DFT results

| Formula | System | Functional | Remark | Result |
|---|---|---|---|---|
| bare W(110) | Al atom (in AlCl; bonded to Cl, and to 4 W of the surface) of reacted AlCl3 (split into AlCl (on W) and 2 × Cl (on W)), coverage 0.88 per nm² | r2SCAN ΔSCF on r2SCAN+rVV10 geometries | its lab check passed, but had no case like this; its calibration, in a metal, may not carry over; other products may be lower | core-level Al 2p3/2 binding energy (from the Fermi level, calibrated to one measured line) 72.45 eV |
| amorphous Al2O3 with 7.2 F per nm² | surface Al atom (bonded to F and 4 O, and to S of the adsorbate; 1.8 Å below the adsorbate-free surface's top heavy atom) beside intact adsorbed H2S, coverage 0.90 per nm² | r2SCAN ΔSCF on r2SCAN+rVV10 geometries | its lab check passed, but had no case like this; one small patch, and a learned potential made the glass; the surface is metastable, as it has a lower form; its calibration, in a metal, may not carry over; a bond of the surface opens | core-level Al 2p3/2 binding energy (from the vacuum level of the adsorbate-free surface, calibrated to one measured line) 81.74 eV |
| bare Al(111) slab | surface Al atom (bonded to 9 Al, and to Cl of the adsorbate; 0.2 Å above the adsorbate-free surface's top heavy atom; one of 2 alike) beside intact adsorbed SiH2Cl2, adsorption density 0.91 nm⁻² | PBEsol ΔSCF on r2SCAN+rVV10 geometries | its lab check passed, but had no case like this; partly dissociated, with a bond stretched by over 18%; at best metastable, as a reacted form is lower | core-level Al 2p3/2 binding energy (from the Fermi level, calibrated to one measured line) 73.06 eV; core-level Al 2p3/2 binding-energy shift (relative to the substrate's own line) 0.42 eV |
| clean (100) surface of TiN | Al atom (bonded to 3 C, and to N of the surface) of intact adsorbed AlEt3, adsorption density 0.86 nm⁻² | PBEsol ΔSCF on r2SCAN+rVV10 geometries | its lab check passed, but had no case like this; its calibration, in a metal, may not carry over; the hole is probably overscreened in this small cell | core-level Al 2p3/2 binding energy (from the Fermi level, calibrated to one measured line) 73.21 eV |
| bare AlN(10-10) | surface Al atom (bonded to 3 N, and to N of the adsorbate; level with the adsorbate-free surface's top heavy atom) beside intact adsorbed pyridine, coverage 1.08 per nm² | r2SCAN ΔSCF on r2SCAN+rVV10 geometries | its lab check passed, but had no case like this; its calibration, in a metal, may not carry over | core-level Al 2p3/2 binding energy (from the vacuum level of the adsorbate-free surface, calibrated to one measured line) 77.95 eV |
| bare Ru(0001) | Al atom (bonded to 3 C, and to 3 Ru of the surface) of intact adsorbed AlMe3, coverage 0.99 per nm² | r2SCAN ΔSCF on r2SCAN+rVV10 geometries | its lab check passed, but had no case like this; its calibration, in a metal, may not carry over; at best metastable, as a reacted form is lower | core-level Al 2p3/2 binding energy (from the Fermi level, calibrated to one measured line) 72.62 eV |
| bare Si(100), with buckled dimers (p(2×2)) | Al atom (bonded to 3 Cl, and to Si of the surface) of intact adsorbed AlCl3, coverage 0.85 per nm² | PBEsol ΔSCF on r2SCAN+rVV10 geometries | its lab check passed, but had no case like this; its calibration, in a metal, may not carry over | core-level Al 2p3/2 binding energy (from the vacuum level of the adsorbate-free surface, calibrated to one measured line) 79.72 eV |
| clean (110) surface of NiAl | surface Al atom (bonded to 6 Ni and 3 Al, and to F of the adsorbate; 0.2 Å above the adsorbate-free surface's top heavy atom) beside reacted ClF3 (split into Cl (on Al and Ni) and 3 × F (on Al)), adsorption density 1.08 nm⁻² | RPBE ΔSCF on r2SCAN+rVV10 geometries | its lab check passed, but had no case like this; its calibration, in a metal, may not carry over; other products may be lower | core-level Al 2p3/2 binding energy (from the Fermi level, calibrated to one measured line) 72.68 eV |